Task: estimate the HSE result for Mg<sub>i</sub> diffusion in monoclinic zirconia (space group P2<sub>1</sub>/c) (path: the lowest for long-range travel, charge +2) (remark: a rival form or path lies close; not checked against measurements).
Answer: lowest principal value of the migration dipole tensor, P<sub>saddle</sub> − ⟨P<sub>ground</sub>⟩ with the ground state averaged over its orientations (positive when it dilates the lattice) 1.2 eV, intermediate principal value of the saddle-point elastic dipole tensor relative to the orientation-averaged ground state (positive = expansive) 9.2 eV and largest eigenvalue of ΔP<sub>ij</sub> = P<sub>ij</sub>(saddle) − ⟨P<sub>ij</sub>(ground state)⟩ averaged over orientations (positive for lattice expansion) 20.4 eV

Q: What does HSE give for Mn<sub>i</sub> diffusion in 4H-silicon carbide (space group P6<sub>3</sub>mc) (path: the lowest for long-range travel within one plane, charge +2) (remark: the supercell may bias an open shell's anisotropy; not checked against measurements)?
A: The lowest principal value of the migration dipole tensor, P<sub>saddle</sub> − ⟨P<sub>ground</sub>⟩ with the ground state averaged over its orientations (positive when it dilates the lattice) is -5.9 eV, the intermediate principal value of the saddle-point elastic dipole tensor relative to the orientation-averaged ground state (positive = expansive) is -0.8 eV and the largest eigenvalue of ΔP<sub>ij</sub> = P<sub>ij</sub>(saddle) − ⟨P<sub>ij</sub>(ground state)⟩ averaged over orientations (positive for lattice expansion) is 14.7 eV.

Task: estimate the GGA-PBEsol result for vacancy-mediated Zn diffusion on the Ni sublattice in MnP-type nickel monosilicide (space group Pnma) (path: the lowest for long-range travel along one line) (remark: a rival form or path lies close; not checked against measurements).
Answer: lowest principal value of the migration dipole tensor, P<sub>saddle</sub> − ⟨P<sub>ground</sub>⟩ with the ground state averaged over its orientations (positive when it dilates the lattice) 2.9 eV, intermediate principal value of the saddle-point elastic dipole tensor relative to the orientation-averaged ground state (positive = expansive) 6.3 eV and largest eigenvalue of ΔP<sub>ij</sub> = P<sub>ij</sub>(saddle) − ⟨P<sub>ij</sub>(ground state)⟩ averaged over orientations (positive for lattice expansion) 17.3 eV

Q: What does r²SCAN give for Ta migration by the interstitial mechanism in monoclinic HfO2 (space group P21/c) (path: the lowest for long-range travel along one line, charge +2) (remark: a rival form or path lies close; the supercell may bias an open shell's anisotropy; not checked against measurements)?
A: The lowest principal value of the migration dipole tensor, P<sub>saddle</sub> − ⟨P<sub>ground</sub>⟩ with the ground state averaged over its orientations (positive when it dilates the lattice) is -9.6 eV, the intermediate principal value of the saddle-point elastic dipole tensor relative to the orientation-averaged ground state (positive = expansive) is 6.4 eV and the largest eigenvalue of ΔP<sub>ij</sub> = P<sub>ij</sub>(saddle) − ⟨P<sub>ij</sub>(ground state)⟩ averaged over orientations (positive for lattice expansion) is 19.5 eV.

Q: What does RPBE give for vacancy-mediated W diffusion on the Mo sublattice in Mo (molybdenum) (space group Im-3m) (path: the lowest for long-range travel) (remark: a rival form or path lies close; the same calculation in PBEsol missed its lab check)?
A: The lowest principal value of the migration dipole tensor, P<sub>saddle</sub> − ⟨P<sub>ground</sub>⟩ with the ground state averaged over its orientations (positive when it dilates the lattice) is -3.8 eV, the intermediate principal value of the saddle-point elastic dipole tensor relative to the orientation-averaged ground state (positive = expansive) is 2.2 eV and the largest eigenvalue of ΔP<sub>ij</sub> = P<sub>ij</sub>(saddle) − ⟨P<sub>ij</sub>(ground state)⟩ averaged over orientations (positive for lattice expansion) is 2.2 eV.

Q: What does GGA-PBEsol give for vacancy-mediated Pd diffusion on the Al sublattice in Al (aluminum) (space group Fm-3m) (path: the lowest for long-range travel) (remark: a rival form or path lies close; this method missed its lab check)?
A: The lowest principal value of the migration dipole tensor, P<sub>saddle</sub> − ⟨P<sub>ground</sub>⟩ with the ground state averaged over its orientations (positive when it dilates the lattice) is -0.3 eV, the intermediate principal value of the saddle-point elastic dipole tensor relative to the orientation-averaged ground state (positive = expansive) is 3.1 eV and the largest eigenvalue of ΔP<sub>ij</sub> = P<sub>ij</sub>(saddle) − ⟨P<sub>ij</sub>(ground state)⟩ averaged over orientations (positive for lattice expansion) is 5.2 eV.

Task: estimate the r²SCAN result for Fe migration by the interstitial mechanism in bixbyite In2O3 (space group Ia-3) (path: the lowest for long-range travel, charge +3) (remark: the supercell may bias an open shell's anisotropy; not checked against measurements).
Answer: lowest principal value of the migration dipole tensor, P<sub>saddle</sub> − ⟨P<sub>ground</sub>⟩ with the ground state averaged over its orientations (positive when it dilates the lattice) -2.0 eV, intermediate principal value of the saddle-point elastic dipole tensor relative to the orientation-averaged ground state (positive = expansive) 9.2 eV and largest eigenvalue of ΔP<sub>ij</sub> = P<sub>ij</sub>(saddle) − ⟨P<sub>ij</sub>(ground state)⟩ averaged over orientations (positive for lattice expansion) 12.3 eV

Task: estimate the RPBE result for H<sub>i</sub> diffusion in alpha-cobalt (path: the lowest for long-range travel) (remark: a rival form or path lies close; this method missed its lab check).
Answer: lowest principal value of the migration dipole tensor, P<sub>saddle</sub> − ⟨P<sub>ground</sub>⟩ with the ground state averaged over its orientations (positive when it dilates the lattice) -0.3 eV, intermediate principal value of the saddle-point elastic dipole tensor relative to the orientation-averaged ground state (positive = expansive) 2.0 eV and largest eigenvalue of ΔP<sub>ij</sub> = P<sub>ij</sub>(saddle) − ⟨P<sub>ij</sub>(ground state)⟩ averaged over orientations (positive for lattice expansion) 2.7 eV

Q: What does RPBE give for V<sub>Ta</sub> migration in bcc tantalum (path: a nearest-neighbour hop) (remark: the same calculation in PBEsol missed its lab check)?
A: The lowest principal value of the migration dipole tensor, P<sub>saddle</sub> − ⟨P<sub>ground</sub>⟩ with the ground state averaged over its orientations (positive when it dilates the lattice) is -3.0 eV, the intermediate principal value of the saddle-point elastic dipole tensor relative to the orientation-averaged ground state (positive = expansive) is 2.4 eV and the largest eigenvalue of ΔP<sub>ij</sub> = P<sub>ij</sub>(saddle) − ⟨P<sub>ij</sub>(ground state)⟩ averaged over orientations (positive for lattice expansion) is 2.4 eV.

Q: What does HSE give for Cu<sub>i</sub> diffusion in α-alumina (space group R-3c) (path: the lowest for long-range travel, charge +2) (remark: the supercell may bias an open shell's anisotropy; not checked against measurements)?
A: The lowest principal value of the migration dipole tensor, P<sub>saddle</sub> − ⟨P<sub>ground</sub>⟩ with the ground state averaged over its orientations (positive when it dilates the lattice) is 1.7 eV, the intermediate principal value of the saddle-point elastic dipole tensor relative to the orientation-averaged ground state (positive = expansive) is 5.7 eV and the largest eigenvalue of ΔP<sub>ij</sub> = P<sub>ij</sub>(saddle) − ⟨P<sub>ij</sub>(ground state)⟩ averaged over orientations (positive for lattice expansion) is 15.2 eV.

Task: estimate the r²SCAN result for Al migration by the interstitial mechanism in β-Ga2O3 (space group C2/m) (path: the lowest for long-range travel along one line, charge +3) (remark: a rival form or path lies close; not checked against measurements).
Answer: lowest principal value of the migration dipole tensor, P<sub>saddle</sub> − ⟨P<sub>ground</sub>⟩ with the ground state averaged over its orientations (positive when it dilates the lattice) -9.7 eV, intermediate principal value of the saddle-point elastic dipole tensor relative to the orientation-averaged ground state (positive = expansive) 4.1 eV and largest eigenvalue of ΔP<sub>ij</sub> = P<sub>ij</sub>(saddle) − ⟨P<sub>ij</sub>(ground state)⟩ averaged over orientations (positive for lattice expansion) 6.1 eV

Task: estimate the GGA-PBEsol result for B migration by the interstitial mechanism in wurtzite GaN (space group P63mc) (path: the lowest for long-range travel within one plane, charge +1) (remark: a rival form or path lies close; not checked against measurements).
Answer: lowest principal value of the migration dipole tensor, P<sub>saddle</sub> − ⟨P<sub>ground</sub>⟩ with the ground state averaged over its orientations (positive when it dilates the lattice) -16.4 eV, intermediate principal value of the saddle-point elastic dipole tensor relative to the orientation-averaged ground state (positive = expansive) -5.3 eV and largest eigenvalue of ΔP<sub>ij</sub> = P<sub>ij</sub>(saddle) − ⟨P<sub>ij</sub>(ground state)⟩ averaged over orientations (positive for lattice expansion) 6.1 eV

Task: estimate the GGA-PBEsol result for B migration by the vacancy mechanism in zinc-blende InP (space group F-43m) (path: the lowest for long-range travel, on In's site, paired with a vacancy of In, charge -3) (remark: the same calculation in r2SCAN missed its lab check).
Answer: lowest principal value of the migration dipole tensor, P<sub>saddle</sub> − ⟨P<sub>ground</sub>⟩ with the ground state averaged over its orientations (positive when it dilates the lattice) 2.6 eV, intermediate principal value of the saddle-point elastic dipole tensor relative to the orientation-averaged ground state (positive = expansive) 5.7 eV and largest eigenvalue of ΔP<sub>ij</sub> = P<sub>ij</sub>(saddle) − ⟨P<sub>ij</sub>(ground state)⟩ averaged over orientations (positive for lattice expansion) 11.1 eV

Q: What does r²SCAN give for N<sub>i</sub> diffusion in InGaZnO<sub>4</sub> (IGZO) (space group P2/m) (with its cations ordered, path: the lowest for long-range travel along one line, charge -1) (remark: a rival form or path lies close; not checked against measurements)?
A: The lowest principal value of the migration dipole tensor, P<sub>saddle</sub> − ⟨P<sub>ground</sub>⟩ with the ground state averaged over its orientations (positive when it dilates the lattice) is -4.6 eV, the intermediate principal value of the saddle-point elastic dipole tensor relative to the orientation-averaged ground state (positive = expansive) is -3.6 eV and the largest eigenvalue of ΔP<sub>ij</sub> = P<sub>ij</sub>(saddle) − ⟨P<sub>ij</sub>(ground state)⟩ averaged over orientations (positive for lattice expansion) is 5.5 eV.

Q: What does GGA-PBEsol give for vacancy-mediated Al diffusion on the Ga sublattice in zinc-blende gallium arsenide (path: the lowest for long-range travel, charge -3) (remark: a rival form or path lies close; the same calculation in r2SCAN missed its lab check)?
A: The lowest principal value of the migration dipole tensor, P<sub>saddle</sub> − ⟨P<sub>ground</sub>⟩ with the ground state averaged over its orientations (positive when it dilates the lattice) is -3.1 eV, the intermediate principal value of the saddle-point elastic dipole tensor relative to the orientation-averaged ground state (positive = expansive) is 0.3 eV and the largest eigenvalue of ΔP<sub>ij</sub> = P<sub>ij</sub>(saddle) − ⟨P<sub>ij</sub>(ground state)⟩ averaged over orientations (positive for lattice expansion) is 4.7 eV.

Q: What does RPBE give for vacancy-mediated Cu diffusion on the Ni sublattice in Ni (nickel) (space group Fm-3m) (path: the lowest for long-range travel) (remark: a rival form or path lies close; this method missed its lab check)?
A: The lowest principal value of the migration dipole tensor, P<sub>saddle</sub> − ⟨P<sub>ground</sub>⟩ with the ground state averaged over its orientations (positive when it dilates the lattice) is -0.8 eV, the intermediate principal value of the saddle-point elastic dipole tensor relative to the orientation-averaged ground state (positive = expansive) is -0.1 eV and the largest eigenvalue of ΔP<sub>ij</sub> = P<sub>ij</sub>(saddle) − ⟨P<sub>ij</sub>(ground state)⟩ averaged over orientations (positive for lattice expansion) is 7.2 eV.

Task: estimate the GGA-PBEsol result for C<sub>i</sub> diffusion in rutile germanium dioxide (path: the lowest for long-range travel along one line, charge +4) (remark: not checked against measurements).
Answer: lowest principal value of the migration dipole tensor, P<sub>saddle</sub> − ⟨P<sub>ground</sub>⟩ with the ground state averaged over its orientations (positive when it dilates the lattice) -11.7 eV, intermediate principal value of the saddle-point elastic dipole tensor relative to the orientation-averaged ground state (positive = expansive) 7.0 eV and largest eigenvalue of ΔP<sub>ij</sub> = P<sub>ij</sub>(saddle) − ⟨P<sub>ij</sub>(ground state)⟩ averaged over orientations (positive for lattice expansion) 16.5 eV

Task: estimate the r²SCAN result for K<sub>i</sub> diffusion in β-silicon nitride (path: the lowest for long-range travel along one line, charge +1) (remark: not checked against measurements).
Answer: lowest principal value of the migration dipole tensor, P<sub>saddle</sub> − ⟨P<sub>ground</sub>⟩ with the ground state averaged over its orientations (positive when it dilates the lattice) -0.6 eV, intermediate principal value of the saddle-point elastic dipole tensor relative to the orientation-averaged ground state (positive = expansive) 0.6 eV and largest eigenvalue of ΔP<sub>ij</sub> = P<sub>ij</sub>(saddle) − ⟨P<sub>ij</sub>(ground state)⟩ averaged over orientations (positive for lattice expansion) 0.6 eV

Q: What does GGA-PBEsol give for Ga<sub>i</sub> diffusion in HfZrO<sub>4</sub> (HZO) (space group Pc) (an ordered alloy, path: the lowest for long-range travel along one line, charge +1) (remark: a rival form or path lies close; not checked against measurements)?
A: The lowest principal value of the migration dipole tensor, P<sub>saddle</sub> − ⟨P<sub>ground</sub>⟩ with the ground state averaged over its orientations (positive when it dilates the lattice) is 3.6 eV, the intermediate principal value of the saddle-point elastic dipole tensor relative to the orientation-averaged ground state (positive = expansive) is 14.1 eV and the largest eigenvalue of ΔP<sub>ij</sub> = P<sub>ij</sub>(saddle) − ⟨P<sub>ij</sub>(ground state)⟩ averaged over orientations (positive for lattice expansion) is 15.5 eV.

Task: estimate the r²SCAN result for vacancy-mediated Al diffusion on the Mg sublattice in rock-salt magnesium oxide (path: the lowest for long-range travel, charge -1) (remark: a rival form or path lies close; not checked against measurements).
Answer: lowest principal value of the migration dipole tensor, P<sub>saddle</sub> − ⟨P<sub>ground</sub>⟩ with the ground state averaged over its orientations (positive when it dilates the lattice) 1.3 eV, intermediate principal value of the saddle-point elastic dipole tensor relative to the orientation-averaged ground state (positive = expansive) 6.0 eV and largest eigenvalue of ΔP<sub>ij</sub> = P<sub>ij</sub>(saddle) − ⟨P<sub>ij</sub>(ground state)⟩ averaged over orientations (positive for lattice expansion) 12.4 eV

Task: estimate the r²SCAN result for vacancy-mediated Mg diffusion on the Ta sublattice in theta-tantalum nitride (path: the lowest for long-range travel within one plane) (remark: not checked against measurements).
Answer: lowest principal value of the migration dipole tensor, P<sub>saddle</sub> − ⟨P<sub>ground</sub>⟩ with the ground state averaged over its orientations (positive when it dilates the lattice) -2.6 eV, intermediate principal value of the saddle-point elastic dipole tensor relative to the orientation-averaged ground state (positive = expansive) -1.6 eV and largest eigenvalue of ΔP<sub>ij</sub> = P<sub>ij</sub>(saddle) − ⟨P<sub>ij</sub>(ground state)⟩ averaged over orientations (positive for lattice expansion) 5.3 eV

Q: What does GGA-PBEsol give for vacancy-mediated Pd diffusion on the Ti sublattice in delta-titanium nitride (path: the lowest for long-range travel) (remark: a rival form or path lies close; not checked against measurements)?
A: The lowest principal value of the migration dipole tensor, P<sub>saddle</sub> − ⟨P<sub>ground</sub>⟩ with the ground state averaged over its orientations (positive when it dilates the lattice) is 0.0 eV, the intermediate principal value of the saddle-point elastic dipole tensor relative to the orientation-averaged ground state (positive = expansive) is 9.4 eV and the largest eigenvalue of ΔP<sub>ij</sub> = P<sub>ij</sub>(saddle) − ⟨P<sub>ij</sub>(ground state)⟩ averaged over orientations (positive for lattice expansion) is 19.3 eV.

Q: What does r²SCAN give for W migration by the vacancy mechanism in rutile SnO2 (space group P42/mnm) (path: the lowest for long-range travel along one line, on Sn's site, paired with a vacancy of Sn, charge -2) (remark: not checked against measurements)?
A: The lowest principal value of the migration dipole tensor, P<sub>saddle</sub> − ⟨P<sub>ground</sub>⟩ with the ground state averaged over its orientations (positive when it dilates the lattice) is -10.0 eV, the intermediate principal value of the saddle-point elastic dipole tensor relative to the orientation-averaged ground state (positive = expansive) is -8.2 eV and the largest eigenvalue of ΔP<sub>ij</sub> = P<sub>ij</sub>(saddle) − ⟨P<sub>ij</sub>(ground state)⟩ averaged over orientations (positive for lattice expansion) is 21.2 eV.

Task: estimate the r²SCAN result for Fe<sub>i</sub> diffusion in alpha-quartz silica (path: the lowest for long-range travel along one line, charge +2) (remark: the supercell may bias an open shell's anisotropy; not checked against measurements).
Answer: lowest principal value of the migration dipole tensor, P<sub>saddle</sub> − ⟨P<sub>ground</sub>⟩ with the ground state averaged over its orientations (positive when it dilates the lattice) -2.2 eV, intermediate principal value of the saddle-point elastic dipole tensor relative to the orientation-averaged ground state (positive = expansive) 0.9 eV and largest eigenvalue of ΔP<sub>ij</sub> = P<sub>ij</sub>(saddle) − ⟨P<sub>ij</sub>(ground state)⟩ averaged over orientations (positive for lattice expansion) 1.9 eV